DFT results

* SiH2Br(a) → SiHBr(a) + H(a) on the Si-terminated (112) face of the tetragonal polymorph of MoSi2: RPBE//rev-vdW-DF2 activation energy (E_a) relative to the adsorbed reactant state 0.80 eV
* dissociation of cyclo[CH2CH2CH2CH2CH2CH2CH2CH]* into cyclo[CH2CH2CH2CH2CH2CH2CHCH]* and H* on the Si-terminated IrSi(011) surface (axes b < a < c): optB88-vdW//rev-vdW-DF2 (remark: the same calculation in rev-vdW-DF2 missed its lab check) activation energy (E_a) relative to the adsorbed reactant state 1.03 eV
* the reaction NiCp(NO)* → Ni(Cp)* + NO* on Al/Ni-terminated NiAl(110): RPBE//rev-vdW-DF2 activation energy (E_a) relative to the adsorbed reactant state 0.66 eV, E_a,app (from the gas-phase reactant) 0.08 eV
* reaction Ti(C6H6)2* → Ti(C6H6)* + C6H6* on Si-terminated C54-TiSi2(111) precovered with 17.6 Si per nm², surface cell area 1.82 nm²: optB88-vdW//rev-vdW-DF2 (remark: the same calculation in rev-vdW-DF2 missed its lab check on clean surfaces' barriers; the layer is metastable; DFT didn't follow the whole path) activation energy (E_a) relative to the adsorbed reactant state 0.88 eV, E_a,app (from the gas-phase reactant) -0.53 eV
* elementary step CF3C(O)CC(CF)O* + * → CC(O)CC(CF3)O* + F* on θ-CuAl2(001) with Al termination: rev-vdW-DF2 (remark: this method missed its lab check; the surface itself rearranges) activation energy (E_a) relative to the adsorbed reactant state 0.31 eV
* reaction Mo((CH3)3CN)2(NH)* → Mo((CH3)3CN)2N* + H* on Mo/N-terminated β-Mo2N(001): RPBE//rev-vdW-DF2 (remark: the program warned about an electronic state) activation energy (E_a) relative to the adsorbed reactant state 1.20 eV
* CH3CH2CH2C(ads) → CH3CH2CHC(ads) + H(ads) on the Ru(10-11) surface: RPBE//rev-vdW-DF2 activation energy (E_a) relative to the adsorbed reactant state 0.55 eV
* CH3CH2NHCH3(ads) → CH3CHNHCH3(ads) + H(ads) on the Rh(111) surface: optB88-vdW//rev-vdW-DF2 (remark: the same calculation in rev-vdW-DF2 missed its lab check) activation energy (E_a) relative to the adsorbed reactant state 0.74 eV, E_a,app (from the gas-phase reactant) -0.75 eV
* the reaction CH3CHCHC* → CH3CCHC* + H* on Si-terminated HfSi(210) (axes b < c < a): RPBE//rev-vdW-DF2 activation energy (E_a) relative to the adsorbed reactant state 1.32 eV
* the reaction Hacac* → acac* + H* on Ni/Si-terminated NiSi(111), Hacac: acetylacetone (enol), acac: acetylacetonate: rev-vdW-DF2 (remark: this method missed its lab check) activation energy (E_a) relative to the adsorbed reactant state 0.32 eV, E_a,app (from the gas-phase reactant) -1.40 eV
* conversion of the ring species cyclo[CH(O)CH2CHCHCHCH2CH2CH]* to cyclo[CH(O)CH2CHCHCHCHCH2CH]* with release of H* onto Cu(111): rev-vdW-DF2 (remark: this method missed its lab check) activation energy (E_a) relative to the adsorbed reactant state 0.70 eV
* SiBr2N(CH3)2(a) → N(CH3)2(a) + SiBr2(a) at the Si-terminated TaSi2(10-12) surface: rev-vdW-DF2 (remark: this method missed its lab check) activation energy (E_a) relative to the adsorbed reactant state 0.75 eV